Relaxed structures from a DFT study of one CO molecule on free-standing monolayer h-BN with a triangular 16-atom hole (ten B and six N) whose 12 rim atoms are replaced by O; the relaxed defect's two sides differ

They can include metastable forms, forms that only their symmetry keeps from distorting, and reference structures, such as a clean host or a free molecule. Many lattices were held, and may come from another functional. Learned potentials proposed many of the starting structures, and made any amorphous part.

A sheet (54 B, 1 C, 46 N and 13 O atoms), relaxed in r2SCAN+rVV10:
114
Lattice="19.9864 0 0 -9.9932 17.3087 0 0 0 14" pbc="T T F"
O 5.019 1.308 5.544
O 14.953 1.308 5.588
N 7.469 1.411 5.609
N 9.986 1.424 5.632
N 12.502 1.411 5.623
B 6.18 2.076 5.571
B 8.724 2.138 5.607
B 11.247 2.138 5.613
B 13.792 2.077 5.596
N 6.153 3.539 5.565
N 13.819 3.539 5.583
N 8.715 3.582 5.58
N 11.256 3.582 5.586
O -1.231 3.671 5.579
O 1.217 3.671 5.571
O 3.654 3.673 5.553
O 16.318 3.672 5.575
B -2.457 4.332 5.602
B -0.007 4.329 5.609
B 2.441 4.333 5.593
B 4.901 4.294 5.57
B 7.437 4.28 5.574
B 9.986 4.303 5.579
B 12.535 4.28 5.583
B 15.072 4.293 5.589
N 4.968 5.743 5.603
N 7.471 5.737 5.578
N 12.5 5.737 5.584
N 15.003 5.743 5.614
N 9.986 5.752 5.572
B 3.728 6.48 5.65
B 6.226 6.466 5.601
B 8.731 6.477 5.576
B 11.241 6.477 5.579
B 13.746 6.466 5.608
N 6.238 7.916 5.624
N 8.742 7.938 5.582
N 11.23 7.938 5.583
N 13.733 7.916 5.628
B 7.487 8.652 5.606
B 9.986 8.696 5.581
B 12.484 8.652 5.608
N 7.485 10.102 5.616
N 12.487 10.102 5.615
N 9.986 10.179 5.58
B 8.707 10.887 5.592
B 11.265 10.887 5.588
O 8.621 12.276 5.587
O 11.351 12.276 5.575
B -7.458 12.995 5.603
B 7.444 12.995 5.616
O -7.418 14.387 5.58
O 7.404 14.387 5.599
B -6.236 15.118 5.61
B 6.221 15.118 5.628
O -6.194 16.508 5.574
O 6.18 16.507 5.6
B -5.008 17.238 5.591
B 4.994 17.238 5.618
N -2.486 5.772 5.656
N -0.007 5.772 5.676
N 2.472 5.773 5.651
B -1.249 6.496 5.695
B 1.234 6.496 5.694
B 16.243 6.479 5.656
N -3.753 7.919 5.695
N -1.254 7.93 5.744
N 1.239 7.93 5.744
N 3.738 7.919 5.692
B -2.505 8.642 5.739
B 2.49 8.642 5.738
B 4.988 8.637 5.671
B 14.983 8.637 5.674
N -5 10.079 5.696
N 4.985 10.079 5.695
B -3.75 10.798 5.741
B 3.735 10.798 5.74
B 6.227 10.807 5.659
B 13.744 10.807 5.657
N -6.226 12.249 5.657
N -3.741 12.238 5.748
N 3.726 12.237 5.748
N 6.211 12.249 5.666
B -4.98 12.959 5.698
B 4.966 12.959 5.703
N -4.987 14.397 5.678
N 4.972 14.396 5.687
B -3.739 15.11 5.699
B -1.252 15.124 5.745
B 1.237 15.124 5.747
B 3.724 15.109 5.706
N -3.747 16.543 5.656
N 3.732 16.543 5.669
N -1.255 16.566 5.701
N 1.24 16.566 5.704
B -2.506 17.278 5.656
B -0.008 17.29 5.68
B 2.491 17.278 5.666
B -0.008 8.649 5.766
N -2.503 10.08 5.77
N -0.008 10.085 5.797
N 2.488 10.08 5.768
B -1.255 10.801 5.794
B 1.24 10.801 5.793
N -1.252 12.24 5.8
N 1.237 12.24 5.799
B -2.495 12.958 5.771
B -0.008 12.962 5.796
B 2.48 12.958 5.77
N -2.494 14.397 5.75
N -0.008 14.403 5.774
N 2.479 14.396 5.751
C 3.289 2.683 8.401
O 4.081 1.871 8.456

A sheet (54 B, 1 C, 46 N and 13 O atoms), relaxed in r2SCAN+rVV10:
114
Lattice="19.9864 0 0 -9.9932 17.3087 0 0 0 14" pbc="T T F"
O 5.026 1.329 6.219
O 14.96 1.329 6.244
B 6.186 2.098 6.234
N 6.16 3.56 6.227
N 8.722 3.603 6.233
N 11.263 3.603 6.24
N 13.826 3.56 6.24
O -1.225 3.691 6.25
O 1.224 3.692 6.246
O 3.661 3.693 6.231
O 16.324 3.693 6.24
B 4.907 4.314 6.239
B 7.443 4.301 6.229
B 9.993 4.324 6.231
B 12.542 4.301 6.238
B 15.079 4.314 6.249
N 7.478 5.758 6.232
N 9.993 5.773 6.224
N 12.507 5.758 6.238
B 8.738 6.498 6.228
B 11.247 6.498 6.23
N 8.748 7.959 6.231
N 11.237 7.959 6.231
B 9.993 8.717 6.227
N 9.993 10.2 6.221
B 8.713 10.908 6.235
B 11.272 10.908 6.226
O 8.628 12.297 6.223
O 11.358 12.297 6.205
B -7.451 13.014 6.239
O -7.41 14.407 6.215
O 7.41 14.408 6.242
O -6.188 16.528 6.225
B -5.002 17.259 6.247
B 9.993 0.003 6.329
N 7.476 1.432 6.262
N 9.993 1.446 6.282
N 12.509 1.432 6.276
B 13.799 2.098 6.252
B 8.731 2.16 6.259
B 11.254 2.16 6.265
B 0 4.35 6.277
B -2.45 4.353 6.269
B 2.449 4.353 6.263
N -2.48 5.793 6.319
N 0 5.793 6.338
N 2.479 5.793 6.315
N 4.975 5.764 6.266
N 15.01 5.764 6.272
B -3.736 6.5 6.315
B 3.735 6.5 6.311
B 6.232 6.487 6.258
B 13.753 6.487 6.263
N 6.245 7.937 6.28
N 13.74 7.937 6.28
B -4.996 8.658 6.326
B 4.995 8.658 6.329
B 7.494 8.673 6.259
B 12.491 8.673 6.256
N -4.992 10.1 6.345
N 7.492 10.123 6.267
N 12.494 10.123 6.258
B -6.235 10.828 6.301
B 6.234 10.828 6.315
N -6.218 12.27 6.299
N 6.218 12.27 6.322
B -4.973 12.98 6.34
B 7.45 13.014 6.262
N -4.979 14.417 6.319
N 4.978 14.417 6.345
B -6.227 15.139 6.252
B -3.731 15.13 6.341
B 6.226 15.139 6.278
O 6.187 16.528 6.252
N -3.74 16.564 6.302
N -1.248 16.587 6.347
N 3.739 16.564 6.324
B -2.499 17.299 6.304
B 2.498 17.299 6.319
B 5.001 17.259 6.272
B -1.242 6.517 6.356
B 1.241 6.517 6.354
N -3.746 7.941 6.351
N 3.745 7.94 6.35
N -1.247 7.952 6.402
N 1.246 7.952 6.402
B -2.498 8.663 6.395
B -0.001 8.67 6.423
B 2.497 8.663 6.396
N -2.496 10.102 6.423
N 2.495 10.101 6.427
N 4.991 10.1 6.354
B -3.743 10.819 6.391
B -1.248 10.822 6.448
B 3.742 10.819 6.4
N -3.733 12.258 6.394
N 3.732 12.258 6.41
B -2.488 12.979 6.418
B 2.487 12.979 6.43
B 4.972 12.98 6.362
N -2.487 14.418 6.394
N -0.001 14.425 6.426
N 2.486 14.418 6.41
B -1.245 15.145 6.392
B 1.244 15.145 6.4
B 3.731 15.131 6.363
N 1.246 16.587 6.354
N 0 10.106 6.453
B 1.247 10.822 6.451
N -1.245 12.261 6.452
N 1.244 12.261 6.457
B -0.001 12.983 6.45
O 9.991 16.279 7.133
C 10.008 15.357 7.795
